First-principles data

single W adatom on Cu(111) with both in-plane lattice constants reduced by 1.5%
functional: RPBE
remark: the same calculation in r2SCAN+rVV10 missed its lab check on metal adatoms
adsorption energy from the free atom (negative if bound): -2.556 eV